DFT results

Hf2SiGeO8 (I-4m2) by HSE06 -> lattice parameter along the a axis 6.640 angstrom, lattice parameter c 6.100 angstrom, mass per unit volume 7.232 g/cm3, ⟨d<sub>NN</sub>⟩ 1.754 angstrom
silver aluminium oxide (I-42d, tetragonal) by r2SCAN -> mass per unit volume 5.473 g/cm3, ⟨d<sub>NN</sub>⟩ 1.920 angstrom, lattice parameter along the a axis 4.980 angstrom, lattice parameter c 8.164 angstrom, minimum Ag–neighbor distance d<sub>min</sub> 2.400 angstrom
Br<sub>2</sub>Cl<sub>2</sub>Cs<sub>2</sub>Pt (Pmm2, orthorhombic) by LDA (remark: doubtful: it includes the strain energy of another functional's geometry) -> formation energy from the elements -1.4 eV per atom
Cl<sub>2</sub>SSr<sub>2</sub> (R-3m, rhombohedral), at the lattice parameters of Sr<sub>2</sub>SBr<sub>2</sub> by rVV10 -> lowest ω<sub>opt</sub>(Γ) (< 0 if imaginary) 63.03 cm⁻¹
TaNb2Co2Mo (Cmmm), on the lattice of TaNb2W2Mo by MACE-MPA-0 (machine-learned potential) -> lowest ω<sub>opt</sub>(Γ) (< 0 if imaginary) 44.48 cm⁻¹
Cu2CdSiSe2Te2 (C2) by LDA -> conduction-band effective mass 0.06 mₑ
magnesium aluminum titanium oxide (MgAl<sub>2</sub>TiO<sub>6</sub>) (R3, rhombohedral), uniaxial [0001] strain of -1.2% by r2SCAN -> lowest ω<sub>opt</sub>(Γ) (< 0 if imaginary) 254.5 cm⁻¹
Co2HfGa (P4/mmm), -1.5% biaxial strain in the (001) plane by r²SCAN-L -> atomic volume 13 A^3/atom
Fe<sub>2</sub>IrRuSi<sub>4</sub>Sr<sub>2</sub> (C222, orthorhombic) by HSE06 -> N(E) within ~0.2 eV of E<sub>F</sub> 0.323 states/eV per atom, spin polarization near the Fermi level 12.91 %, largest local spin magnetic moment μ<sub>spin</sub> 2.471 μ_B
yttrium ruthenium phosphide (YRuP) (P-62m, hexagonal) by MS-PBEl (remark: doubtful: it includes the strain energy of another functional's geometry) -> formation energy from the elements -1.1 eV per atom
tungsten hafnium sulfide (WHfS<sub>4</sub>) (P-6m2, hexagonal) by LDA -> atomic volume 19 A^3/atom
Br<sub>2</sub>CaClPb<sub>2</sub>Sb (P4/mmm, tetragonal) by r2SCAN -> atomic volume 34 A^3/atom